Formula	Symmetry	Method	Result
orthorhombic Sc2TiPd3 intermetallic	Cmmm	DFT-r2SCAN	mean atomic volume 17.3 A^3/atom
orthorhombic K2ZrO3 (potassium zirconium oxide)	Pnma	r2SCAN+SOC	VB spin splitting 0.00 meV; linear spin-splitting coefficient for holes 0.00 eV Å; spin splitting ΔCB 0.00 meV; linear spin-splitting coefficient of the conduction band 0.00 eV Å